According to a fit to the RPA's screening (on r2SCAN's bands), strontium thiogallate (SrGa2S4) [Cccm, no. 66] has an inverse screening radius of 1.25 Å⁻¹.

At the a fit to the RPA's screening (on r2SCAN's bands) level, Ba2TeBr2 [Pnma] shows an inverse screening radius of 1.16 Å⁻¹.

According to a fit to the RPA's screening (on r2SCAN's bands), Bi2Ga4S9 [P2_1/m, no. 11] has an inverse screening radius of 1.26 Å⁻¹.

At the a fit to the RPA's screening (on r2SCAN's bands) level, ZnBeTe2 [P-4m2] shows an inverse screening radius of 1.19 Å⁻¹.

According to a fit to the RPA's screening (on r2SCAN's bands), AgGaS4Zn2 [I-42m, no. 121] has an inverse screening radius of 1.27 Å⁻¹.

According to a fit to the RPA's screening (on r2SCAN's bands), Ge8STe7 [P-1, no. 2] has an inverse screening radius of 1.18 Å⁻¹.

At the a fit to the RPA's screening (on r2SCAN's bands) level, Ba3Hf2O7 [I4/mmm, no. 139] shows an inverse screening radius of 1.40 Å⁻¹.

According to a fit to the RPA's screening (on r2SCAN's bands), B3O6Sb [C2, no. 5] has an inverse screening radius of 1.41 Å⁻¹.

At the a fit to the RPA's screening (on r2SCAN's bands) level, HgO4Zn3 [Pmn2_1, no. 31] shows an inverse screening radius of 1.29 Å⁻¹.

At the a fit to the RPA's screening (on r2SCAN's bands) level, BiGeTe3 [P-31m, no. 162] shows an inverse screening radius of 1.12 Å⁻¹.

According to a fit to the RPA's screening (on r2SCAN's bands), RbSbSe2 [P-1] has an inverse screening radius of 1.14 Å⁻¹.

At the a fit to the RPA's screening (on r2SCAN's bands) level, MoO4Sc [C2/m, no. 12] shows an inverse screening radius of 1.43 Å⁻¹.

At the a fit to the RPA's screening (on r2SCAN's bands) level, Ga2P4Sr3 [C2/c, no. 15] shows an inverse screening radius of 1.22 Å⁻¹.

According to a fit to the RPA's screening (on r2SCAN's bands), α-P4S4 [C2/c] has an inverse screening radius of 1.25 Å⁻¹.

At the a fit to the RPA's screening (on r2SCAN's bands) level, MgS3Zn2 [Cmc2_1, no. 36] shows an inverse screening radius of 1.25 Å⁻¹.

At the a fit to the RPA's screening (on r2SCAN's bands) level, C3GaNSi3 [Pm, no. 6] shows an inverse screening radius of 1.43 Å⁻¹.